Computed values

Crystal	Case	Theory	Remark	a<sub>iso</sub>(¹¹⁵In) [MHz]	¹¹⁵In HFCC (smallest-magnitude principal component) [MHz]	¹¹⁵In hyperfine coupling tensor principal component (intermediate in magnitude) [MHz]	Principal value of A(¹¹⁵In) with the largest magnitude [MHz]
amorphous InGaZnO4	In atom (neighbours O at 2.08, 2.09, 2.14, 2.25, 2.30 and 2.47 Å; nearest metal Zn at 3.19 Å; 5.2 Å from the defect) at an O vacancy (charge +1; the missing O was bonded to 2 In, 1 Ga and 1 Zn; nearest metals Ga at 1.7 Å, In at 2.4 Å, Zn at 2.6 Å, In at 2.8 Å and Zn at 3.2 Å)	HSE06 on r2SCAN geometries	not checked against measurements; a learned potential made the glass; this method's Ga and In couplings were 30 to 70% too small in two measured radicals; the isotropic part lacks core polarization; this form is never the stable one in HSE06	52.7	51.4	51.4	55.4